ωB97M-V/C-PCM//B3LYP-D4 predicts that the aqueous-phase reaction between S(O)2(OH)(OOH) and Si(OH)(SiH3)3 forming H2SO4 and Si(OH)(SiH3)2(OSiH3) (1 M undissociated species in pure water, implicit solvent only) (remark: checked against only a few measurements) has a Gibbs free energy of reaction at 25 °C of -540.7 kJ/mol.

r2SCAN-D4/SMD//B3LYP-D4 predicts that the formation of In(OH)2(NH2)(H2O) and InFCl(OH)(H2O) from HCl and In(OH)2(NHInF(OH)(H2O))(H2O) in aqueous solution (1 M undissociated species in pure water, implicit solvent only) (remark: checked against only a few measurements) has a Gibbs free energy of reaction at 25 °C of -77.2 kJ/mol.